{"formula": "Al-terminated θ-CuAl2(110) roughened by a half-monolayer strip of its own atoms between two straight steps", "case": "cut with its top layer 1.35 Å above the next (Al) layer, termination variant 1, steps about 12.7 Å apart, 122 Å² surface cell", "xc": "DFT-r2SCAN", "remark": "not checked against measurements", "fraction of reflected electrons with conserved in-plane wavevector": 0.32, "interband reflection probability of electrons": 0.39}
{"formula": "fcc Ir(111) with one adsorbed C atom per cell", "case": "102 Å² surface cell", "xc": "DFT-r2SCAN", "remark": "not checked against measurements", "fraction of reflected electrons with conserved in-plane wavevector": 0.64, "interband reflection probability of electrons": 0.44}
{"formula": "bare, flat (100) face of bcc tungsten", "case": "surface cell area 161 Å²", "xc": "DFT-r2SCAN", "remark": "not checked against measurements; the bare face reconstructs in this cell", "fraction of reflected electrons with conserved in-plane wavevector": 0.94, "interband reflection probability of electrons": 0.28}
{"formula": "Al-terminated CsCl-type NiAl(100) with 7.6 O atoms per nm², deposited at random and annealed", "case": "configurational average (2 samples), supercell area A = 131 Å²", "xc": "DFT-r2SCAN", "remark": "not checked against measurements", "fraction of reflected electrons with conserved in-plane wavevector": 0.26, "interband reflection probability of electrons": 0.16}